DFT results

ZnCsP in No. 194 was studied in SCAN+rVV10, where its volume equals 28 Å³ per atom.